DFT results

Calculations on ordered Ba0.5Sr0.5CdF4 [Cm] with r2SCAN+D3(BJ) (remark: doubtful) yield a hole mass (harmonic mean over directions) of 2.870 m_e.
With HSE06, we obtain for AgCu4Al3 intermetallic [P3m1] a density of states within about 0.2 eV of the Fermi level of 0.210 states/eV per atom.
Calculations on ordered FrTlI1.5Br0.5 [Pm] with PBEsol yield a shear modulus (Hill average) of 5.46 GPa, a Young's modulus (Hill average) of 14.50 GPa, a highest zone-centre vibration of the computed cell of 73.34 cm⁻¹, an energy of mixing from FrTlBr2 and FrTlI2 in the R-3m structure of 4.552 meV/atom, a Poisson's ratio (Hill average) of 0.329 and a longitudinal speed of sound in a polycrystal of 1.920 km/s.
With r2SCAN, we obtain for MnRu2Sn intermetallic [P4/mmm] a magnetic moment of 0.8 μB per atom.
With MACE-MPA-0 (machine-learned potential), we obtain for TaMoCuPt intermetallic [Pmmm] a lowest optical phonon at the zone centre (negative if imaginary) of 90.56 cm⁻¹.
With LAK, we obtain for Mo [Im-3m] (+1.5% uniaxial strain along [001]) a resistivity times mean free path, ρλ (in the basal plane) of 6.990 10⁻¹⁶ Ω m², a resistivity times mean free path, ρλ (along c) of 7.048 10⁻¹⁶ Ω m², an energy relative to the unstrained cell of 4.545 meV/atom and a uniaxial stress, positive in tension of 5.683 GPa.
With PBEsol, we obtain for WTiGe2 (tungsten titanium germanide) [P-6m2] a bulk modulus of 169 GPa.
With LC-ωPBE, we obtain for YTlSSe [P-6m2] (-3.6% uniaxial strain along [0001]) a computed smallest direct gap of 7.193 eV, an energy relative to the unstrained cell of 8.189 meV/atom and a uniaxial stress, positive in tension of -2.610 GPa.
Calculations on GaAl2PAs2 [I-4m2] with PBEsol yield a volume of 22 Å³ per atom.
Calculations on CsNaCdSnS4 [I-4] with PBEsol yield a formation energy of -0.8 eV per atom.
Calculations on Ti3Cu [Pm-3n] with r2SCAN yield a density of 5.598 g/cm³, a mean distance to the nearest neighbour of 2.559 Å, a lattice constant a of 4.972 Å and a mean distance from the Cu site to its 12 nearest neighbours of 2.779 Å.
Calculations on ZnSiN2 [I-42d] (at 1.5 GPa) with SCAN yield a computed smallest direct gap of 3.951 eV.
Calculations on Cs2AuBr (cesium gold bromide) [Fm-3m] with r2SCAN yield a hole mass (harmonic mean over directions) of 1.604 m_e, a shear modulus (Hill average) of 8.96 GPa, a Young's modulus (Hill average) of 22.25 GPa, an elastic constant C11 of 27.17 GPa and an elastic constant C12 of 7.97 GPa.
With r2SCAN+D3(BJ), we obtain for ordered Cd0.25Hg0.75O [Pm] (-2% biaxial strain in the (010) plane) a lowest optical phonon at the zone centre (negative if imaginary) of -81.58 cm⁻¹.
With PBEsol, we obtain for CsCaP (cesium calcium phosphide) [P4/nmm] a lowest optical phonon at the zone centre (negative if imaginary) of 49.19 cm⁻¹, a mean electronic relative permittivity of 6.038, a long-wavelength refractive index (mean over directions) of 2.457 and a birefringence (extraordinary less ordinary index) of -0.011.
With HSE06, we obtain for Ba4FeCuO6 [C2/m] a volume of 18 Å³ per atom.
With HSE06, we obtain for ordered Mg0.5Zn0.5Zr0.5Ti0.5N2 [P2/m] a volume of 11 Å³ per atom.
With r2SCAN, we obtain for Li3Rh6SiGe2 [Immm] a mean distance from Si to its 8 nearest neighbours of 2.494 Å.
Calculations on IrGe2 [P6/mmm] with r2SCAN yield a formation energy of 0.7 eV per atom.
With PBEsol, we obtain for ordered ScTe0.5Se1.5 [P-4m2] a formation energy of -1.2 eV per atom.
Calculations on TaNi6Cd intermetallic [P4/mmm] with PBEsol (remark: without LO-TO splitting) yield a highest zone-center phonon of 261 cm⁻¹.
With vdW-DF3-opt1, we obtain for V3Ag2 intermetallic [I4/mmm] a computed band gap of 0.0 eV.
With r2SCAN-L, we obtain for ordered In0.5Ga0.5N [P3m1] (-3% uniaxial strain along [0001]) a volume of 13 Å³ per atom.
With HSE12, we obtain for MoAs (molybdenum arsenide) [Cmcm] a density of states within about 0.2 eV of the Fermi level of 0.695 states/eV per atom and a mean Fermi velocity of 4.930 10⁵ m/s.
Calculations on LaYTa2O8 (lanthanum yttrium tantalum oxide) [C2] with HSE06+BSE (remark: doubtful) yield a binding energy of the lowest direct exciton of 0.879 eV, an energy of the lowest bright exciton of 5.288 eV and a refractive index at 589 nm with excitons of 2.161.
With PET-MAD-S 1.6+D3(BJ) (machine-learned potential), we obtain for CuGa2AsS2 [I-4m2] (-1% uniaxial strain along [100]) a lowest optical phonon at the zone centre (negative if imaginary) of 71.59 cm⁻¹.
Calculations on 1T-PtSe2 [P-3m1] (+2.25% shear strain between [11-20] and [0001]) with optB88-vdW yield a lowest optical phonon at the zone centre (negative if imaginary) of 161.2 cm⁻¹.
With rVV10, we obtain for Ru2O2IBr3 [P1] (on the lattice of Nb2O2IBr3) a density of states within about 0.2 eV of the Fermi level of 0.511 states/eV per atom.
With PBEsol, we obtain for YZn2Al intermetallic [R-3m] a volume of 19 Å³ per atom.
Calculations on ordered Cd0.5Hg0.5S [P3m1] (+2.4% biaxial strain in the (0001) plane) with PET-OMat-S (machine-learned potential) yield an energy relative to the unstrained cell of 8.330 meV/atom and a mean in-plane stress, positive in tension of 2.062 GPa.
Calculations on KSbTe2 [R-3m] with PET-OMat-S (machine-learned potential) yield a bulk modulus of 26 GPa.
With MS-B86bl, we obtain for ScCu2In3 intermetallic [P6/mmm] a formation energy of 0.0 eV per atom.